First-principles data

Formula  Symmetry  System  Theory  Remark  Highest zone-center phonon [cm⁻¹]
Ga6P2AsSb3  P3m1, no. 156  +3.6% uniaxial strain along [0001], other dimensions held  r2SCAN meta-GGA  without LO-TO splitting  333